DFT results

We ran r²SCAN+rVV10 on MoO2Cl2 adsorbed on a full inhibitor layer of butanethiol (bound by BuSH + NH2* → C4H9S* + NH3; 3.4 per nm²) on Si(100)-(2×1):NH2,H (one pair per dimer, NH2 confined to one side of the dimer row) (1.18 nm² cell) and found that its shortest molybdenum–hydrogen distance, from the molecule to an inhibitor is 3.16 Å and its z(Mo, precursor) − z(top heavy atom, undisturbed layer) is 1.3 Å.